- WMoSeTe3, tellurium-site bismuth (site 1 of 3) in a sheet, 1 in 18: PBEsol ΔE_sub 1.53 eV
- Sb2Se2Te in R3m, Cl substituting for Se (6-fold site), 1 in 14: MS-B86bl (remark: doubtful: it includes the strain energy of another functional's geometry) ΔE_sub 0.14 eV